Computed values

- OH-terminated amorphous Al2O3 (7.2 OH nm⁻²), MoCl5 adsorbed on a full inhibitor layer of benzenethiol (bound by PhSH + OH* → C6H5S* + H2O; 2.7 per nm²), less one molecule per cell,, 1.11 nm² surface unit cell, gas-phase pressure of 10 Pa: transition-state theory on r2SCAN+rVV10 (remark: not checked against measurements; one patch of a glass that a learned potential made; the slab has a lower form; with estimated vibrations) log10 of the equilibrium fractional coverage by the intact molecule, ignoring reactions (400 °C) -3.4
- θ-TaN(0001), with a full layer of NH in the places of the next N, HfCl4 adsorbed, 0.89 nm² surface unit cell, gas-phase pressure of 10 Pa: transition-state theory on r2SCAN+rVV10 (remark: not checked against measurements; its electronic state is in doubt) log10 of the equilibrium fractional coverage by the intact molecule, ignoring reactions (250 °C) -0.1